Calculated properties

ordered BSe$_{0.5}$S$_{0.5}$ [P2/m, No. 10]; r2SCAN+rVV10; crystallographic density D$_{x}$ 3.67 g/cm3; decomposition energy (negative if stable) 19 meV/atom; cohesion energy 4.92 eV per atom
nickelic oxide [R$\bar{3}$c, No. 167]; r2SCAN+U; crystallographic density D$_{x}$ 5.71 g/cm3; vs experiment: Ni2O3 (phase not stated): density = 4.83 g/cm³